Computed values

Calculations on the gas-phase reaction cod → cyclo[CCCH2CH2CHCHCH2CH2] + H2 (cod: 1,5-cyclooctadiene) with PBE0-D3(BJ) (remark: not checked against measurements) yield a reaction enthalpy at 298 K of 217.8 kJ/mol and a reaction entropy at 298 K and 1 bar of 125 J/(mol K). Calculations on the gas-phase reaction Sn(Me-amd)2 + H2O → Sn(OH)(Me-amd) + HMe-amd (Me-amd: N,N'-dimethylacetamidinato) with r2SCAN-D4//PBE0-D3(BJ) (remark: not checked against measurements) yield a reaction enthalpy at 298 K of 9.9 kJ/mol.